First-principles data

* Ru$_3$Cu$_2$Al$_5$ in P4/mmm: rSCAN formation energy -0.56 eV/atom
* MgZn4HgO6 in C2: DFT (PBEsol) formation energy -1.35 eV/atom
* Na5BrI4 in I4/mmm: DFT-LDA (remark: doubtful: it includes the strain energy of another functional's geometry) formation energy -1.56 eV/atom
* CaGaN in P4/nmm: r2SCAN+D3(BJ) (remark: doubtful: it includes the strain energy of another functional's geometry) formation energy -0.93 eV/atom
* Ba$_3$Ca$_4$O$_7$ in Immm: MACE-MPA-0 (machine-learned potential) formation energy -2.74 eV/atom
* CdHg$_3$Zn$_2$Te$_6$ in P3m1: DFT (PBEsol) formation energy -0.25 eV/atom
* CaNi$_2$B$_2$ in C2/c: HSE06 hybrid DFT (remark: doubtful: it includes the strain energy of another functional's geometry) formation energy -0.34 eV/atom
* In$_2$GaAlN$_4$ in Pm: LAK formation energy -0.55 eV/atom
* Rb$_5$LiSOTe in P4mm: DFT (PBEsol) formation energy -1.06 eV/atom
* Zr$_8$ZnCdGa$_2$ in P422: DFT (PBEsol) formation energy -0.28 eV/atom
* NbWC in P4/nmm: r2SCAN meta-GGA formation energy -0.43 eV/atom
* IrWO$_5$ in Amm2: DFT (PBEsol) formation energy -1.44 eV/atom
* BiSeCl in P6$_3$mc: rVV10 formation energy -0.76 eV/atom
* Sr2ZnSi3 in Cm: PET-OMat-S (machine-learned potential) formation energy -0.29 eV/atom
* AuSbSe$_2$ in R$\bar{3}$m: r2SCAN meta-GGA formation energy -0.06 eV/atom
* TiNbAs in P4/nmm: r2SCAN meta-GGA formation energy -0.75 eV/atom
* Mg3Ir2PtIn3 in P-62m: r2SCAN+SOC formation energy -0.40 eV/atom
* Te2AsPSe in C2/m: r2SCAN+D3(BJ) formation energy 0.05 eV/atom
* LiScSe2 in P-3m1: RPA@r2SCAN formation energy -1.81 eV/atom
* Ag$_3$Hg$_2$In$_3$Te$_8$ in P$\bar{4}$: SCAN+rVV10 (remark: doubtful: it includes the strain energy of another functional's geometry) formation energy -0.23 eV/atom
* PbSnTeSe in P2$_1$/m: mBEEF (remark: doubtful: it includes the strain energy of another functional's geometry) formation energy -0.36 eV/atom
* Cd$_5$MgSSe$_5$ in R3: DFT (PBEsol) formation energy -0.69 eV/atom
* Sn2Ge7Si3 in P3m1: r2SCAN meta-GGA formation energy 0.09 eV/atom
* TaWS$_3$Se in P3m1: SCAN+rVV10 formation energy -0.92 eV/atom